Simulation summary

According to rev-vdW-DF2, the NbSi2(10-12) slab with one Mo atom substituted at the Nb site 1.2 Å below its Si-terminated surface has a height of Mo above the clean surface's top atoms of -1.30 Å, a displacement of Mo from the lattice site of 0.12 Å, a distance from Mo to the nearest Si of 2.51 Å, a Bader charge of Mo of 0.20 e and a largest displacement of a host atom of 0.11 Å.
According to rev-vdW-DF2, Pd(100) with one Pd atom 1.9 Å below the surface replaced by Mo has a height of Mo above the clean surface's top atoms of -1.89 Å, a displacement of Mo from the lattice site of 0.05 Å, a distance from Mo to the nearest Pd of 2.69 Å, a Bader charge of Mo of 1.11 e and a largest displacement of a host atom of 0.05 Å.
According to rev-vdW-DF2, the NiSi2(111) slab with one Mo atom substituted at the Ni site 0.7 Å below its Si-terminated surface has a height of Mo above the clean surface's top atoms of -0.45 Å, a displacement of Mo from the lattice site of 0.27 Å, a distance from Mo to the nearest Si of 2.48 Å, a Bader charge of Mo of 0.01 e and a largest displacement of a host atom of 0.36 Å.
According to rev-vdW-DF2, substitutional Mo at the Si site 0.3 Å below the Ni/Si-terminated NiSi(111) surface (axes b < a < c, Mo relaxes off the site) has a height of Mo above the clean surface's top atoms of -0.12 Å, a displacement of Mo from the lattice site of 0.92 Å, a distance from Mo to the nearest Ni of 2.35 Å, a distance from Mo to the nearest Si of 2.51 Å, a Bader charge of Mo of 0.51 e and a largest displacement of a host atom of 0.34 Å.